DFT results

compound	case	theory	remark	nitrogen 1s electron binding energy below the Fermi level after calibration against a single experimental peak [eV]
adsorbate-free Mo (110) facet	N atom (bonded to 2 C, and to Mo of the surface) of intact adsorbed pyridine, adsorbed at a surface density of 0.89 × 10¹⁴ per cm²	r²SCAN ΔSCF on r²SCAN+rVV10 geometries	its lab check passed, but had no case like this	398.03